a-In–Ga–Zn–O with cation ratio In:Ga:Zn = 2:2:1, H atom (neighbours Ga at 1.67 Å (which has 4 O), Zn at 1.68 Å (4 O); nearest O at 2.42 and 2.63 Å) at interstitial H (charge -1; as H on metal; nearest metals Ga at 1.7 Å, Zn at 1.7 Å, In at 3.0 Å, Ga at 3.0 Å and In at 3.2 Å) | LAK on r2SCAN geometries (remark: such values missed their lab check, which had only other elements; a learned potential made the glass; usually not the lowest form at this charge; includes a lasting rearrangement of the glass) | quadrupole coupling C_Q of ²H 0.065 MHz | field-gradient asymmetry η 0.51
aqueous half-reaction [VOCl2(OH)(H2O)2] + H⁺ + e⁻ ⇌ [VOCl2(H2O)3] | ωB97M-V/SMD//B3LYP-D4 with no outer waters (remark: this method missed its lab check; the method's mean absolute error on like measurements is 0.49 V) | standard reduction potential vs SHE 1.50 V
NaTl-type LiCd [Fd-3m], r2SCAN structure | DFT-HSE06 | mean Fermi velocity 12.4 ×10⁵ m/s
the aqueous cleavage of the B-O bond of B(OH)2-OPO(OH)2 (a cluster model of borophosphosilicate glass) by acid hydrolysis with H3O⁺, 3 further explicit waters, etchant at 1 mol/L, associative path | r2SCAN-D4/SMD//B3LYP-D4 (remark: this method missed its lab check; probably too high, as the hydronium must stay beside the bond) | Gibbs energy of the reactant complex relative to the separated reactants (25 °C) 2.7 kJ/mol | Gibbs energy of the first transition state relative to the separated reactants (B-O forms, 25 °C) 35.6 kJ/mol | Gibbs energy of the first intermediate relative to the separated reactants (adduct, 25 °C) 24.6 kJ/mol | Gibbs energy of the second intermediate relative to the separated reactants (adduct, 25 °C) 28.0 kJ/mol | Gibbs energy of the third transition state relative to the separated reactants (B-O breaks, 25 °C) 37.2 kJ/mol | Gibbs energy of the product complex relative to the separated reactants (25 °C) -4.5 kJ/mol
amorphous In-Ga-Zn oxide (In:Ga:Zn = 4:1:1), O atom (neighbours Ga at 1.85 Å (which has 5 O), In at 2.05 Å (5 O), In at 2.05 Å (4 O)), defect-free, quenched sample 2, 1 eV broadening, energy scale calibrated to ZnO's measured peak | r2SCAN with a full core hole (remark: such values missed their lab check; a learned potential made the glass) | onset of the O K-edge absorption (where the cross-section reaches 0.25 Mb) 532.35 eV | centroid of the O K-edge absorption (over 528 to 548 eV) 538.42 eV | peak energy of the O K-edge absorption (1st of 2 peaks) 534.8 eV | peak energy of the O K-edge absorption (2nd of 2 peaks) 537.4 eV
amorphous InGaZnO4 with a low mass density of 5.53 g cm⁻³, In atom (bonded to 5 O and 1 H; to 5 O without the defect; 2.04 Å from the defect) at interstitial H (charge -1; as H on metal; nearest metals In at 1.8 Å, In at 2.0 Å, In at 3.3 Å, Zn at 3.4 Å and Ga at 3.4 Å) | HSE06 on r2SCAN geometries (remark: such values missed their lab check, which had only other elements; a learned potential made the glass; usually not the lowest form at this charge) | quadrupole coupling C_Q of ¹¹⁵In 173 MHz
a-InGaO (In:Ga = 1:1), O atom (neighbours Ga at 1.85 Å (which has 5 O), In at 2.07 Å (5 O), In at 2.09 Å (6 O)), defect-free, quenched sample 2, 1 eV broadening, energy scale calibrated to ZnO's measured peak | r2SCAN with a full core hole (remark: such values missed their lab check; a learned potential made the glass) | onset of the O K-edge absorption (where the cross-section reaches 0.25 Mb) 531.51 eV | centroid of the O K-edge absorption (over 528 to 548 eV) 538.94 eV | peak energy of the O K-edge absorption (1st of 4 peaks) 533.0 eV | peak energy of the O K-edge absorption (2nd of 4 peaks) 538.4 eV | peak energy of the O K-edge absorption (3rd of 4 peaks) 540.4 eV | peak energy of the O K-edge absorption (4th of 4 peaks) 546.1 eV
rearranged form of bare β-Si3N4(0001), after replacing 2 N by 3 O at 1.3 places per nm², reaction 2 N(surface) + 3 H2O(g) → 3 O(surface) + 2 NH3(g), 1.50 nm² cell | HSE06//r2SCAN+rVV10 (remark: not checked against measurements; a rebuilt layer, which a real surface needn't reach; its edge-sharing tetrahedra may be unusually reactive) | mean reaction energy (from zero up to this coverage) -4.98 eV | mean reaction energy (from 0.7 per nm² up to this coverage) -5.45 eV
gas-phase reaction Y(tBu)3 → Y(tBu)2 + tBu | ωB97M-V//PBE0-D3(BJ) (remark: not checked against measurements) | bond dissociation enthalpy at 298 K 247.7 kJ/mol | Gibbs energy of reaction at 298 K and 1 bar 188 kJ/mol | Gibbs energy of reaction at 500 K and 1 bar 146 kJ/mol | Gibbs energy of reaction at 700 K and 1 bar 104 kJ/mol
amorphous In-Ga-Zn oxide (In:Ga:Zn = 1:3:2), O atom (bonded to 1 In and 2 Ga at 1.86 to 2.05 Å), defect-free, quenched sample 5 | LAK on r2SCAN geometries (remark: such values missed their lab check; a learned potential made the glass) | quadrupole coupling C_Q of ¹⁷O 4.42 MHz
pristine W(110), reaction MoF6 → MoF5* + F* at a full inhibitor layer of aniline (bound by aniline → C6H6N* + ½ H2; 2.0 per nm²), less one molecule per cell,, 1.48 nm² cell, gas at 10 Pa | transition-state theory on rev-vdW-DF2//r2SCAN+rVV10 (remark: not checked against measurements; from a constrained structure, not a true saddle; other bonds change too; with estimated vibrations) | log10 of the net rate per site in s⁻¹, ignoring competing reactions (250 °C) 4.2 | log10 of the net rate per site in s⁻¹, ignoring competing reactions (400 °C) 4.1 | log10 of the net rate per site in s⁻¹, ignoring competing reactions (550 °C) 4.1
pristine Cu(111), bis(ethylcyclopentadienyl)ruthenium adsorbed on a full inhibitor layer of benzenethiol (bound by PhSH → C6H5S* + ½ H2; 5.4 per nm²), 1.48 nm² cell, gas at 10 Pa | transition-state theory on r2SCAN+rVV10 (remark: not checked against measurements; with estimated vibrations) | log10 of the equilibrium fractional coverage by the intact molecule, ignoring reactions (250 °C) -9.3
dangling bond of N3≡Ga• type near the Al0.25Ga0.75N(0001)/Al2O3 interface, 0.9 Å into the Al0.25Ga0.75N from interface 1, the Ga face, (0001), of Al0.25Ga0.75N against Al2O3, total charge 0, reaction: Ga-H + HF → Ga-F + H2 | RPBE + transition-state theory with a kT/h prefactor (remark: one path at one site in one model; an end point may not be fully relaxed; not checked against measurements) | log10 of the zero-point-corrected forward rate per second (at 125 °C) 10.3 | log10 of the zero-point-corrected forward rate per second (at 400 °C) 11.6
gaseous Ru(O)H⁺, triplet, cation of: hydridooxoruthenium | ωB97M-V//ωB97X-D3(BJ) (remark: a ground state's spin is unsure) | electronic energy of the quintet relative to the triplet 0.32 eV
monoclinic (P21/c) HfO2 with Lu on 12.5% of the cation sites and Ta on 12.5% of the cation sites, stress-free, one quasi-random Hf24Lu4Ta4O64 cell | DFT-r2SCAN (remark: not checked against measurements) | shortest edge of the pseudocubic cell 5.118 Å | middle edge of the pseudocubic cell 5.191 Å | longest edge of the pseudocubic cell 5.296 Å
substitutional P on the S site in a freestanding puckered GeS monolayer | DFT-HSE06 (remark: such sites, shapes and spins missed their lab check) | net spin moment (charge -1) 0.0 μB | distance from the P atom to its nearest neighbour, Ge (charge -1) 2.39 Å | Bader charge of the P atom (charge -1) -0.88 e